Computed values

ωB97M-V/SMD//B3LYP-D4 with no outer waters and a literature proton hydration energy predicts that the formation of [Hf(C₃H₂O₄)(OH)₃(H₂O)]⁻ from aqueous [Hf(C₃H₂O₄)(OH)₂(H₂O)₃] with release of H₂O and H⁺ (ligand, in any protonation state: malonate) (remark: this method missed its lab check; the method's mean absolute error on like measurements is 4.1 log units) has an acidity constant pK_a at 25 °C of 0.5 and a ΔG° of reaction at 25 °C of 2.7 kJ mol⁻¹.
r2SCAN gives an In atom (with a share of the trapped electrons; neighbours O at 2.10, 2.25, 2.42 and 2.45 Å; nearest metal Ga at 2.66 Å; 3.48 Å from the defect) at interstitial H (charge -1; as a hydroxyl; nearest metals Ga at 2.4 Å, Zn at 2.5 Å, Zn at 2.9 Å, Zn at 2.9 Å and Ga at 3.1 Å) in amorphous phase of InGaZnO₄ (3 K/ps quench) (remark: not checked against measurements; a learned potential made the glass; metals trap two of the electrons, and in HSE06 such forms are almost never as stable as charge +1; without the cell's charged background, about 0.2 eV higher per unit of positive charge; with the core hole its sign may differ) an initial-state ΔBE(In 1s) vs. the In mean in the defect-free film of 0.15 eV and a change in the atom's initial-state In 1s binding energy on introducing the defect of 0.00 eV.